{"formula": "Sc2SeS", "sg": "R3m", "xc": "r2SCAN", "D(E_F) [per eV per atom]": 0.14}
{"formula": "Cs3Au2Br7", "sg": "I4/mmm, No. 139", "xc": "r2SCAN+rVV10", "volume-normalised absorption cross-section of a small spherical particle in water over 400–700 nm [μm²/μm³]": 14, "volume-normalised absorption cross-section of a small spherical particle in water over 700–1350 nm [μm²/μm³]": 27}
{"formula": "PuP5", "sg": "P2_1/m, No. 11", "xc": "r2SCAN", "modulus of the Pu atomic spin moment with SO coupling [μ_B]": 4.63}
{"formula": "(NH4)2SnF6", "sg": "P-3m1, No. 164", "xc": "r2SCAN + spin-orbit coupling", "spin-orbit-induced spin splitting in the valence band [meV]": 0.00, "valence-band spin-splitting coefficient α [eV Å]": 0.00, "SOC-induced conduction-band spin splitting [meV]": 0.00, "k-linear conduction-band spin-splitting coefficient [eV Å]": 0.00}